We ran r2SCAN+rVV10 on Ta_Hf in tetragonal Al₂CoHf (P4/mmm) (substitution level 1/8) and found that its average DOS within approximately ±0.4 eV of the Fermi level is 0.470 states/eV per atom, its spin polarization near the Fermi level is -11.87 % and its maximum atom-resolved spin moment is 0.855 Bohr magnetons.
We ran HSE06 on Sb_Nb (site 2 of 2) in hexagonal SnNb₃S₆ (P6₃22) (substitution level 1/12) and found that its average DOS within approximately ±0.4 eV of the Fermi level is 0.244 states/eV per atom.
We ran PBEsol on Cu substituting for Mn (site 1 of 2) in YScMn2CSi2 (Cm) (1 in 8) and found that its average DOS within approximately ±0.4 eV of the Fermi level is 0.680 states/eV per atom, its spin polarization near the Fermi level is -3.07 %, its net spin magnetisation per cell is 1.369 Bohr magnetons and its maximum atom-resolved spin moment is 0.392 Bohr magnetons.
When a neutral Ir vacancy in IrCo5Al2 (Amm2) (32-atom cell) is calculated with vdW-DF2, the average DOS within approximately ±0.4 eV of the Fermi level is 1.340 states/eV per atom, the spin polarization near the Fermi level is -53.22 %, the net spin magnetisation per cell is 26.11 Bohr magnetons and the maximum atom-resolved spin moment is 1.429 Bohr magnetons.
We ran vdW-DF2 on orthorhombic Si₃C₄ (Imm2) and found that its average DOS within approximately ±0.4 eV of the Fermi level is 0.120 states/eV per atom.
When V_Zr (q = 0) in tetragonal ZrY₂N₃ (I4/mmm) (periodic cell with 30 atoms) is calculated with BEEF-vdW, the average DOS within approximately ±0.4 eV of the Fermi level is 0.114 states/eV per atom.
We ran HSE06 on Sb_Ga (q = 0) in tetragonal Ga₂Ni₅Sb (I4/mmm) (periodic cell with 32 atoms) and found that its average DOS within approximately ±0.4 eV of the Fermi level is 0.359 states/eV per atom.
When V_Zn (q = 0) (11-fold site) in rhombohedral Zn₃Ca₂Sr₂ (R3̄m) (periodic cell with 28 atoms) is calculated with r2SCAN, the average DOS within approximately ±0.4 eV of the Fermi level is 0.797 states/eV per atom.
When Ca_Mg (q = 0) (site 1 of 2) in tetragonal YMg₄Ca₅ (P4/mmm) (periodic cell with 40 atoms) is calculated with PBEsol, the average DOS within approximately ±0.4 eV of the Fermi level is 1.098 states/eV per atom.
When tetragonal ZnRh₂Ir (I4̄m2) is calculated with HSE06 (remark: doubtful: the average over energy may be far from the value at the Fermi level itself, and can even change the other way), the average DOS within approximately ±0.4 eV of the Fermi level is 0.519 states/eV per atom.
We ran TM on MgCoGa2 (P21/c) and found that its average DOS within approximately ±0.4 eV of the Fermi level is 0.385 states/eV per atom.
We ran HISS on SrCu2O3 (Cmmm) and found that its average DOS within approximately ±0.4 eV of the Fermi level is 0.223 states/eV per atom.
When Ni_Pt (next to 3 Co, 3 Cu and 6 Pt) in rhombohedral Cu₃Pt₂Co₂ (R3m) (dopant: Ni, 12.5%) is calculated with GAM, the average DOS within approximately ±0.4 eV of the Fermi level is 0.937 states/eV per atom, the spin polarization near the Fermi level is -61.11 %, the net spin magnetisation per cell is 16.5 Bohr magnetons and the maximum atom-resolved spin moment is 1.996 Bohr magnetons.
When cubic Am₄As₃P (Pm3̄m) is calculated with PBEsol, the average DOS within approximately ±0.4 eV of the Fermi level is 2.214 states/eV per atom, the spin polarization near the Fermi level is 94.28 %, the G_Hill is 46.05 GPa, the modulus of elasticity (Hill average) is 115.1 GPa, the maximum atom-resolved spin moment is 5.826 Bohr magnetons and the enthalpy of mixing ΔH_mix from the Fm3̄m end members AmP and AmAs is 9.532 meV atom⁻¹.
When Al_Si in orthorhombic Ni₂Ta₂GeSi (Pmc2₁) (substitution level 1/4) is calculated with PBEsol, the average DOS within approximately ±0.4 eV of the Fermi level is 0.579 states/eV per atom.
When Ni2AgSb4 (C2/m) is calculated with HSE06 (remark: doubtful: it relaxed to a cell whose proportions differ from the given one's by over 8%), the average DOS within approximately ±0.4 eV of the Fermi level is 0.280 states/eV per atom.